Computed values

Ge (Fd-3m) with P on 3.12% of the Ge sites (1.4×10²¹ cm⁻³), periodic array of neutral dopants, at the undoped r2SCAN lattice, no spin-orbit coupling, conduction band edge taken at L by LAK on r²SCAN geometries (remark: not checked against measurements) => cell volume times rms matrix element of the dopant potential between conduction states separated by 1.11 Å⁻¹ and lying 0.03 eV from the band edge 48 eV Å³
ZnO (space group P63mc) doped with 2.6×10²¹ cm⁻³ Mo (6.25% of the Zn sublattice), neutral dopants in a periodic supercell, undoped r2SCAN lattice parameters, without SOC by LAK on r²SCAN geometries (remark: not checked against measurements) => cell volume times rms matrix element of the dopant potential between conduction states separated by 0.60 Å⁻¹ and lying 1.05 eV from the band edge 20 eV Å³
calcium-doped R3m InGaZnO4 with a dopant concentration of 3.1×10²¹ cm⁻³ (25% of the zinc sites), Ga and Zn on separate crystal planes, periodically arranged neutral dopants, cell fixed to the undoped r2SCAN one, spin-orbit interaction omitted by LAK on r²SCAN geometries (remark: not checked against measurements) => cell volume times rms matrix element of the dopant potential between conduction states separated by 1.12 Å⁻¹ and lying 2.69 eV from the band edge 29 eV Å³
ZnO (space group P63mc) doped with 1.2×10²¹ cm⁻³ Ti (2.78% of the Zn sublattice), neutral dopants in a periodic supercell, undoped r2SCAN lattice parameters, without SOC by HSE06 on r²SCAN geometries (remark: not checked against measurements) => cell volume times rms matrix element of the dopant potential between conduction states separated by 0.60 Å⁻¹ and lying 1.05 eV from the band edge 9 eV Å³
In2O3 (Ia-3) doped with thallium to 9.5×10²⁰ cm⁻³ (3.12% of the indium sites), dopants: neutral and periodic, site neighbors: 6 O, lattice: undoped r2SCAN, site symmetry: 2, SOC: off by DFT (r2SCAN) (remark: not checked against measurements; another form is close in energy, and other methods may prefer it) => cell volume times rms matrix element of the dopant potential between conduction states separated by 0.62 Å⁻¹ and lying 1.21 eV from the band edge 81 eV Å³
Te-doped Si (Fd-3m, 2.3×10²⁰ cm⁻³, 0.463 at.% substitutional Te), neutral dopants in a periodic supercell, undoped r2SCAN lattice parameters, without SOC by DFT (r2SCAN) (remark: not checked against measurements; its carriers are neither clearly free nor bound) => cell volume times rms matrix element of the dopant potential between conduction states separated by 0.39 Å⁻¹ and lying 0.00 eV from the band edge 120 eV Å³
3C-SiC:Te (F-43m, [Te] = 1.8×10²¹ cm⁻³, 3.7% of C sites), neutral dopants in a periodic supercell, undoped r2SCAN lattice parameters, without SOC by HSE06 on r²SCAN geometries (remark: not checked against measurements) => cell volume times rms matrix element of the dopant potential between conduction states separated by 0.96 Å⁻¹ and lying 0.89 eV from the band edge 150 eV Å³
ZnO (space group P63mc) doped with 1.2×10²¹ cm⁻³ Mo (2.78% of the Zn sublattice), without spin-orbit coupling, r2SCAN cell size and shape kept as before doping, periodically spaced neutral dopants, local point group 3m by TASK on r²SCAN geometries (remark: not checked against measurements; dopant states pin the Fermi level, so the carrier count is an estimate) => cell volume times rms matrix element of the dopant potential between conduction states separated by 0.60 Å⁻¹ and lying 1.05 eV from the band edge 33 eV Å³
beryllium-doped R3m InGaZnO4 with a dopant concentration of 3.1×10²¹ cm⁻³ (25% of the zinc sites), Ga and Zn on separate crystal planes, periodically arranged neutral dopants, cell fixed to the undoped r2SCAN one, spin-orbit interaction omitted by LAK on r²SCAN geometries (remark: not checked against measurements) => cell volume times rms matrix element of the dopant potential between conduction states separated by 1.12 Å⁻¹ and lying 2.69 eV from the band edge 20 eV Å³
heavily thallium-doped β-Ga2O3 (C2/m) with dopants occupying 4.17% of the gallium sites (1.6×10²¹ atoms/cm³), ordered array of neutral impurities, 6 nearest-neighbor O, pure host's r2SCAN lattice, local symmetry Cs, spin-orbit coupling neglected by LAK on r²SCAN geometries (remark: not checked against measurements) => cell volume times rms matrix element of the dopant potential between conduction states separated by 0.67 Å⁻¹ and lying 1.21 eV from the band edge 130 eV Å³
GaN (space group P63mc) doped with 1.2×10²¹ cm⁻³ Si (2.78% of the Ga sublattice), neutral dopants in a periodic supercell, undoped r2SCAN lattice parameters, without SOC by HSE06 on r²SCAN geometries (remark: not checked against measurements) => cell volume times rms matrix element of the dopant potential between conduction states separated by 0.61 Å⁻¹ and lying 1.21 eV from the band edge 32 eV Å³
Re-doped 2H-MoTe2 (P63/mmc) with 4.17% of Mo sites substituted (5.4×10²⁰ cm⁻³), bulk layered crystal, periodic array of neutral dopants, at the undoped r2SCAN+rVV10 lattice, site symmetry mm2, no spin-orbit coupling by LAK on r²SCAN+rVV10 geometries (remark: not checked against measurements; another form is close in energy, and other methods may prefer it) => cell volume times rms matrix element of the dopant potential between conduction states separated by 0.59 Å⁻¹ and lying 0.02 eV from the band edge 42 eV Å³
Te-doped InAs (F-43m, 6.25% of As sites substituted, 1.1×10²¹ cm⁻³), periodic dopant array, charge state q = 0, cell fixed to the undoped r2SCAN+rVV10 lattice, no SOC by DFT (r2SCAN) (remark: not checked against measurements) => cell volume times rms matrix element of the dopant potential between conduction states separated by 1.03 Å⁻¹ and lying 1.19 eV from the band edge 17 eV Å³
ZnO (space group P63mc) doped with 1.2×10²¹ cm⁻³ Al (2.78% of the Zn sublattice), neutral dopants in a periodic supercell, undoped r2SCAN lattice parameters, without SOC by TASK on r²SCAN geometries (remark: not checked against measurements) => cell volume times rms matrix element of the dopant potential between conduction states separated by 0.60 Å⁻¹ and lying 1.05 eV from the band edge 12 eV Å³
3C-SiC (F-43m) with Bi on 3.7% of the C sites (1.8×10²¹ cm⁻³), periodic array of neutral dopants, at the undoped r2SCAN lattice, no spin-orbit coupling by TASK on r²SCAN geometries (remark: not checked against measurements) => cell volume times rms matrix element of the dopant potential between conduction states separated by 0.96 Å⁻¹ and lying 0.89 eV from the band edge 170 eV Å³
heavily silicon-doped SnO2 (P42/mnm) with 3.12% tin-site substitution (8.6×10²⁰ cm⁻³), neutral dopants in a periodic supercell, undoped r2SCAN lattice parameters, without SOC by DFT (r2SCAN) (remark: not checked against measurements) => cell volume times rms matrix element of the dopant potential between conduction states separated by 0.66 Å⁻¹ and lying 1.28 eV from the band edge 23 eV Å³
InGaZnO4 (R3m) with Si on 6.25% of the Ga sites (7.7×10²⁰ cm⁻³), crystal with Ga and Zn in separate layers, periodic array of neutral dopants, at the undoped r2SCAN lattice, no spin-orbit coupling by TASK on r²SCAN geometries (remark: not checked against measurements) => cell volume times rms matrix element of the dopant potential between conduction states separated by 0.60 Å⁻¹ and lying 1.09 eV from the band edge 8 eV Å³
crystalline Si3Ge (P-4m2) with 7.5×10²⁰ cm⁻³ of C impurities at 6.25% Ge-site occupancy, chemically ordered alloy, periodic neutral impurities, r2SCAN lattice of the undoped host, spin-orbit coupling neglected by LAK on r²SCAN geometries (remark: not checked against measurements) => cell volume times rms matrix element of the dopant potential between conduction states separated by 0.57 Å⁻¹ and lying 0.21 eV from the band edge 12 eV Å³
3C-SiC:As (F-43m, [As] = 1.5×10²¹ cm⁻³, 3.12% of C sites), neutral dopants in a periodic supercell, undoped r2SCAN lattice parameters, without SOC by HSE06 on r²SCAN geometries (remark: not checked against measurements) => cell volume times rms matrix element of the dopant potential between conduction states separated by 1.44 Å⁻¹ and lying 0.00 eV from the band edge 110 eV Å³
Sn-doped Si (Fd-3m, 7.7×10²⁰ cm⁻³, 1.56 at.% substitutional Sn), neutral dopants in a periodic supercell, undoped r2SCAN lattice parameters, without SOC by TASK on r²SCAN geometries (remark: not checked against measurements) => cell volume times rms matrix element of the dopant potential between conduction states separated by 0.58 Å⁻¹ and lying 0.04 eV from the band edge 15 eV Å³
4H-SiC (P63mc) with P on 2.08% of the Si sites (1.0×10²¹ cm⁻³), periodic array of neutral dopants, site beside 4 C (quasi-cubic), at the undoped r2SCAN lattice, site symmetry 3m, no spin-orbit coupling by LAK on r²SCAN geometries (remark: not checked against measurements; another form is close in energy, and other methods may prefer it) => cell volume times rms matrix element of the dopant potential between conduction states separated by 1.18 Å⁻¹ and lying 0.00 eV from the band edge 21 eV Å³
cerium-doped R3m InGaZnO4 with a dopant concentration of 3.1×10²¹ cm⁻³ (25% of the indium sites), Ga and Zn on separate crystal planes, periodically arranged neutral dopants, cell fixed to the undoped r2SCAN one, spin-orbit interaction omitted by LAK on r²SCAN geometries (remark: not checked against measurements; dopant states pin the Fermi level, so the carrier count is an estimate) => cell volume times rms matrix element of the dopant potential between conduction states separated by 1.12 Å⁻¹ and lying 2.69 eV from the band edge 16 eV Å³
GaN in the P63mc structure containing 9.2×10²⁰ silicon impurities per cubic centimeter on 2.08% of the gallium lattice positions, neutral dopants in a periodic supercell, undoped r2SCAN lattice parameters, without SOC by TASK on r²SCAN geometries (remark: not checked against measurements) => cell volume times rms matrix element of the dopant potential between conduction states separated by 0.61 Å⁻¹ and lying 1.21 eV from the band edge 19 eV Å³
monoclinic Ga2O3 (β phase, C2/m) with a substitutional In density of 9.5×10²⁰/cm³ (2.5% of the Ga lattice sites), periodic neutral impurity centers, 6 O in the first coordination shell, pristine r2SCAN lattice vectors, non-SOC calculation by LAK on r²SCAN geometries (remark: not checked against measurements) => cell volume times rms matrix element of the dopant potential between conduction states separated by 0.67 Å⁻¹ and lying 1.19 eV from the band edge 12 eV Å³
F-43m InP host with bismuth incorporated at 1.56% of the phosphorus lattice positions (3.1×10²⁰ cm⁻³), periodic dopant array, charge state q = 0, cell fixed to the undoped r2SCAN+rVV10 lattice, no SOC by TASK on r²SCAN geometries (remark: not checked against measurements) => cell volume times rms matrix element of the dopant potential between conduction states separated by 0.93 Å⁻¹ and lying 0.88 eV from the band edge 47 eV Å³
R3m InGaZnO4 with F substituted for 1.56% of the O atoms (7.7×10²⁰ cm⁻³), crystal with Ga and Zn in separate layers, periodic array of neutral dopants, site beside 1 Ga and 3 Zn, at the undoped r2SCAN lattice, site symmetry 3m, no spin-orbit coupling by DFT (r2SCAN) (remark: not checked against measurements; another form is close in energy, and other methods may prefer it) => cell volume times rms matrix element of the dopant potential between conduction states separated by 0.60 Å⁻¹ and lying 1.09 eV from the band edge 14 eV Å³
tin-doped R3m InGaZnO4 with a dopant concentration of 1.4×10²¹ cm⁻³ (11.1% of the gallium sites), Ga and Zn on separate crystal planes, periodically arranged neutral dopants, cell fixed to the undoped r2SCAN one, spin-orbit interaction omitted by TASK on r²SCAN geometries (remark: not checked against measurements) => cell volume times rms matrix element of the dopant potential between conduction states separated by 0.73 Å⁻¹ and lying 1.51 eV from the band edge 160 eV Å³
crystalline Si3Ge (P-4m2) with 7.5×10²⁰ cm⁻³ of Te impurities at 6.25% Ge-site occupancy, chemically ordered alloy, periodic neutral impurities, r2SCAN lattice of the undoped host, spin-orbit coupling neglected by TASK on r²SCAN geometries (remark: not checked against measurements) => cell volume times rms matrix element of the dopant potential between conduction states separated by 0.57 Å⁻¹ and lying 0.21 eV from the band edge 67 eV Å³
InGaZnO4 (R3m) with Be on 11.1% of the Zn sites (1.4×10²¹ cm⁻³), crystal with Ga and Zn in separate layers, periodic array of neutral dopants, at the undoped r2SCAN lattice, no spin-orbit coupling by TASK on r²SCAN geometries (remark: not checked against measurements) => cell volume times rms matrix element of the dopant potential between conduction states separated by 0.73 Å⁻¹ and lying 1.51 eV from the band edge 19 eV Å³
ZnO (P63mc) with La on 2.78% of the Zn sites (1.2×10²¹ cm⁻³), periodic array of neutral dopants, at the undoped r2SCAN lattice, no spin-orbit coupling by HSE06 on r²SCAN geometries (remark: not checked against measurements) => cell volume times rms matrix element of the dopant potential between conduction states separated by 0.60 Å⁻¹ and lying 1.05 eV from the band edge 60 eV Å³
In2O3 (Ia-3) doped with germanium to 9.5×10²⁰ cm⁻³ (3.12% of the indium sites), dopants: neutral and periodic, site neighbors: 6 O, lattice: undoped r2SCAN, site symmetry: -3, SOC: off by HSE06 on r²SCAN geometries (remark: not checked against measurements; another form is close in energy, and other methods may prefer it) => cell volume times rms matrix element of the dopant potential between conduction states separated by 0.62 Å⁻¹ and lying 1.21 eV from the band edge 53 eV Å³
F-43m SiGe host with carbon incorporated at 0.926% of the silicon lattice positions (2.2×10²⁰ cm⁻³), chemically ordered alloy, periodic neutral impurities, r2SCAN lattice of the undoped host, spin-orbit coupling neglected by TASK on r²SCAN geometries (remark: not checked against measurements) => cell volume times rms matrix element of the dopant potential between conduction states separated by 0.38 Å⁻¹ and lying 0.00 eV from the band edge 3 eV Å³